Simulation summary

| Formula | Space group | System | Functional | Specific surface energy [J m-2] |
|---|---|---|---|---|
| Mg-Al compound MgAl | #166 | (10-10) surface, film 5.3 angstroms in thickness | EAM (force field) | 0.76 |
| Ru-Ir compound RuIr5 | #12 | (100) surface, film 8.8 angstroms in thickness | PET-MAD-S 1.6 (machine-learned potential) | 2.51 |
| CoNi4Al5 | P4/m | (110) surface, 4.6 Å film | GGA-PBE | 2.08 |
| LiNb2O5 | Pmmn | (010) surface, 12.1 Å film | r²SCAN | 0.92 |